First-principles data

We ran ωB97X-D3(BJ) on gaseous IrCl(NH2)⁺ (triplet, cation of: amidochloroiridium) and found that its Ir-Cl distance is 2.122 Å, its Ir-N distance is 1.816 Å and its Cl-Ir-N angle is 122 degrees.
When gaseous IrClBr2⁻ (doublet, anion of: dibromochloroiridium) is calculated with ωB97X-D3(BJ) (remark: a ground state's spin is unsure), the Ir-Cl distance is 2.271 Å, the shortest Ir-Br distance (center to ligand) is 2.372 Å, the longest Ir-Br distance (center to ligand) is 2.401 Å, the Br-Ir-Br angle is 96 degrees, the smallest Br-Ir-Cl angle is 96 degrees and the largest Br-Ir-Cl angle is 169 degrees.